Computed values

According to DFT (PBEsol), the Te_{Br} defect (4-fold site) in cesium lithium bromide Cs2Li3Br5 [C2/m, no. 12] (1/15 substitution) has a substitution energy of 3.14 eV.
According to r2SCAN meta-GGA, the V_{Hf}^{0} defect in Hf-Zr-Al compound HfZrAl4 [F-43m, no. 216] (24-site supercell) has a mean outward shift of the defect site's first shell of neighbours of 0.016 Å and a largest shift of a host atom of 0.066 Å.
At the HSE06 hybrid DFT level, the (010) face of silver zinc gallium telluride AgZnGaTe3 [Cm, no. 8] (10.8 Å thick) shows an electron affinity of 3.55 eV.
According to AM05, the Te_{Ge}^{0} defect in Co1 Ge1 Te1 [Pbca, no. 61] (24-site supercell) (remark: doubtful) has a net spin moment of the cell of 0.333 μB and a largest spin moment on one atom of 0.101 μB.
According to r2SCAN meta-GGA, the v_{V}^{0} defect in strontium bismuth vanadium oxide SrBiVO5 [P-1, no. 2] (32-site supercell) has a net spin moment of the cell of 1 μB and a largest spin moment on one atom of 0.322 μB.
At the r2SCAN meta-GGA level, the (110) face of Ti-W-Mo-Al compound TiWMoAl [F-43m, no. 216] (8.8 Å thick) shows a density of states within about 0.2 eV of the Fermi level of 0.641 states/eV per atom.
At the HISS+SOC level, the Cd1 Pb2 Se1 Te2 (010) surface [Imm2, no. 44] (12.4 Å thick) (remark: doubtful: this k-mesh is coarse for a metal) shows an ionization potential of 4.66 eV.
At the r2SCAN+D3(BJ) level, a neutral Bi-on-Sb antisite (site 1 of 5) in BiSb5Te9 [P3m1] (45-atom cell, from the pure elements) shows a defect formation energy of -0.33 eV.
At the HSE06 hybrid DFT level, the (110) face of Zr-Ta-Fe compound Zr2TaFe [P4mm, no. 99] (6.6 Å thick) shows a net moment of 0.13 μB per atom.
According to SevenNet-0 (machine-learned potential), the zirconium titanium palladium silicide ZrTi2PdSi4 [Pm, no. 6] has a bulk modulus of 127 GPa.
At the r2SCAN meta-GGA level, the double perovskite Ca2FeMoO6 (010) surface (5.5 Å thick) (remark: doubtful: it includes the strain energy of another functional's geometry) shows a surface energy of 1.13 J/m².
At the DFT-LDA level, S2 Si1 Sn1 Y4 [I-4m2, no. 119] (remark: doubtful: it includes the strain energy of another functional's geometry) shows an energy of mixing from Y2SiS and Y2SnS in the I41/amd structure of 17.63 meV/atom.